{"formula": "RbHgAs", "sg": "Cmcm", "xc": "r²SCAN", "V/N [Å³ per atom]": 35.7}
{"formula": "Ca2Pb4Se3Br6", "sg": "P-3m1", "xc": "r²SCAN+rVV10", "closest approach in energy of the next band to the lowest conduction band in the vicinity of the CBM [eV]": 0.66, "smallest energy separation to the next band among states near the valence band maximum [eV]": 0.48, "mean in-plane effective mass of electrons me* [m₀]": 0.21}